Computed values

With HSE06, we obtain for MnPd2Pb (Fm-3m) (+1.2% biaxial strain in the (001) plane) a calculated band gap of 0.0 eV.
Calculations on Ga₂Al₃Sb₃As₂ (Imm2, No. 44) with HSE06 yield a calculated band gap of 1.3 eV.